In on Si's site next to interstitial Cr in diamond cubic Si (Fd-3m) (charge +1, spin 2, about Cs symmetry) was studied in r²SCAN on HSE06 geometries, where its total spin population on the Cr atoms equals 3.60 electrons, its total spin population on the In atoms equals -0.02 electrons and its total spin population on the Si atoms equals 0.42 electrons.